Computed values

Y5AgS4 [C2/m] / PET-MAD-S 1.6 (machine-learned potential) / formation energy per atom: -1.9 eV/atom
MgScHf (100) [P4/nmm, #129], 6.3 Å slab / WC (remark: doubtful: it includes the strain energy of another functional's geometry) / surface formation energy: 1.6 J/m2
Co4Pd (10-11) [R-3m, #166], 6.6 Å slab / hybrid DFT (HSE06) (remark: doubtful: the cells may be in different spin or electronic states, so their differences needn't come from the stated change) / work function: 4.3 eV
KMg2Cd2As3 [R-3m, #166] / DFT-PBEsol / cell volume per atom: 25 Å³ per atom